r2SCAN run on TaCu₅ (space group P6̄2m) finished: density of states within about 0.2 eV of the Fermi level = 0.408 states/eV per atom
r2SCAN run on Ta₄Re (space group I4/m), under 10 GPa finished: density of states within about 0.2 eV of the Fermi level = 0.733 states/eV per atom
r2SCAN run on RhPdAs (space group P-62m), -1% uniaxial strain along [0001] finished: density of states within about 0.2 eV of the Fermi level = 0.267 states/eV per atom, energy relative to the unstrained cell = 0.641 meV/atom, uniaxial stress, positive in tension = -1.202 GPa
HSE06 run on UIrGa₅ (space group P4/mmm), under uniaxial strain of +1.5% in the [100] direction finished: density of states within about 0.2 eV of the Fermi level = 0.454 states/eV per atom, energy relative to the unstrained cell = -1.008 meV/atom, uniaxial stress, positive in tension = 1.511 GPa
OFR2 run on W₄Ni (space group I4/m) finished: density of states within about 0.2 eV of the Fermi level = 0.916 states/eV per atom
PBEsol run on V₆SnPb (space group Pm3̄), with the lattice vectors of V₆AlSn finished: density of states within about 0.2 eV of the Fermi level = 1.514 states/eV per atom, elastic constant C11 = 280.6 GPa, elastic constant C12 = 195.4 GPa, elastic constant C44 = -2.79 GPa
PBEsol+SOC run on PdNi5 (space group P-62m) finished: density of states within about 0.2 eV of the Fermi level = 1.968 states/eV per atom, largest spin moment on one atom = 0.674 μB, largest orbital moment on one atom, in size = 0.055 μB
HSE12s run on ZrNb₂SiC₄ (space group P3m1) finished: density of states within about 0.2 eV of the Fermi level = 0.134 states/eV per atom
BLYP run on Zr₃In (space group P6₃/mmc) finished: density of states within about 0.2 eV of the Fermi level = 0.999 states/eV per atom
optB86b-vdW run on TaNbPdS₆ (space group Cm) finished: density of states within about 0.2 eV of the Fermi level = 0.161 states/eV per atom
HSE06 run on WN (space group P6₃mc) finished: density of states within about 0.2 eV of the Fermi level = 0.525 states/eV per atom, mean Fermi velocity = 5.516 10⁵ m/s
AM05 run on Hf2Zr6ON (space group Fm-3m), +0.5% uniaxial strain along [110] finished: density of states within about 0.2 eV of the Fermi level = 0.793 states/eV per atom
LDA run on CrNi₃S₄ (space group P4̄3m) finished: density of states within about 0.2 eV of the Fermi level = 1.129 states/eV per atom
WC run on V2CrSi6 (space group C222), +2% biaxial strain in the (100) plane finished: density of states within about 0.2 eV of the Fermi level = 0.613 states/eV per atom
r2SCAN+SOC run on VTaMoIr (space group F4̄3m) finished: density of states within about 0.2 eV of the Fermi level = 0.858 states/eV per atom
GAM run on Sc5Bi4Te (space group Immm), on the lattice of Sc5Bi4Se finished: density of states within about 0.2 eV of the Fermi level = 0.338 states/eV per atom
HSE06 run on Rh₇Ag (space group Fm3̄m) finished: density of states within about 0.2 eV of the Fermi level = 0.892 states/eV per atom, shear modulus (Hill average) = 125.1 GPa, Young's modulus (Hill average) = 322.7 GPa, elastic constant C11 = 372.5 GPa, elastic constant C12 = 197.9 GPa, elastic constant C44 = 159.2 GPa
HISS run on MoPtAu (space group Cmmm) finished: density of states within about 0.2 eV of the Fermi level = 0.508 states/eV per atom, shear modulus (Hill average) = 90.40 GPa, Young's modulus (Hill average) = 240.8 GPa, Poisson's ratio (Hill average) = 0.332, longitudinal speed of sound in a polycrystal = 4.559 km/s, transverse speed of sound in a polycrystal = 2.288 km/s
LDA run on TaNb3Mo3Al (space group R3) finished: density of states within about 0.2 eV of the Fermi level = 0.617 states/eV per atom
r2SCAN-L run on Mg₃TaSe₄ (space group Cmmm) finished: density of states within about 0.2 eV of the Fermi level = 0.490 states/eV per atom
PBEsol run on TiNi₆Ga (space group P4/mmm) finished: density of states within about 0.2 eV of the Fermi level = 0.791 states/eV per atom
PBEsol run on USiS (space group P4/nmm) finished: density of states within about 0.2 eV of the Fermi level = 1.504 states/eV per atom, spin polarisation near the Fermi level = 63.65 %, largest spin moment on one atom = 1.367 μB
r2SCAN run on Cu₂CoPbSe₄ (space group I4̄2m) finished: density of states within about 0.2 eV of the Fermi level = 0.335 states/eV per atom, spin polarisation near the Fermi level = 22.01 %, largest spin moment on one atom = 2.232 μB
r2SCAN run on A15 Nb₃Si (space group Pm3̄n), -1.5% biaxial strain parallel to (001) finished: density of states within about 0.2 eV of the Fermi level = 1.092 states/eV per atom, mean in-plane stress, positive in tension = -4.878 GPa
PBEsol run on Fe₃PtNi₄ (space group C2/m) finished: density of states within about 0.2 eV of the Fermi level = 0.745 states/eV per atom, spin polarisation near the Fermi level = -49.54 %, shear modulus (Hill average) = 97.33 GPa, Young's modulus (Hill average) = 254.5 GPa, largest spin moment on one atom = 2.788 μB, Poisson's ratio (Hill average) = 0.307
r2SCAN+D3(BJ) run on ordered InP₀.₂As₀.₈ (space group R3̄m) (remark: doubtful) finished: density of states within about 0.2 eV of the Fermi level = 0.465 states/eV per atom
vdW-DF2 run on La₄InTe₂S (space group I4/mmm) finished: density of states within about 0.2 eV of the Fermi level = 0.481 states/eV per atom
HSE06 run on Co₃CuNi₄ (space group Cm) finished: density of states within about 0.2 eV of the Fermi level = 0.243 states/eV per atom, spin polarisation near the Fermi level = -16.89 %, largest spin moment on one atom = 2.188 μB
WC run on LaMn₂GeSi (space group I4mm), +0.5% biaxial strain parallel to (001) finished: density of states within about 0.2 eV of the Fermi level = 0.622 states/eV per atom, spin polarisation near the Fermi level = -10.52 %, largest spin moment on one atom = 1.839 μB, magnetocrystalline anisotropy (positive for an easy axis) = 0.368 meV/atom, magnetocrystalline anisotropy per volume (positive for an easy axis) = 3.460 MJ/m³, orbital moment of the most magnetic element = 0.044 μB
optB88-vdW run on PtAgBr6 (space group C2/m) finished: density of states within about 0.2 eV of the Fermi level = 0.529 states/eV per atom
PBEsol run on Ti7Bi (space group I4/mmm), -3% biaxial strain in the (110) plane finished: density of states within about 0.2 eV of the Fermi level = 1.383 states/eV per atom, energy relative to the unstrained cell = 25.86 meV/atom, mean in-plane stress, positive in tension = -8.038 GPa
PBEsol run on FeIr₄In₃ (space group P4/mmm) finished: density of states within about 0.2 eV of the Fermi level = 0.459 states/eV per atom, spin polarisation near the Fermi level = -17.24 %, shear modulus (Hill average) = 72.77 GPa, Young's modulus (Hill average) = 196.1 GPa, elastic constant C11 = 292.3 GPa, elastic constant C12 = 151.5 GPa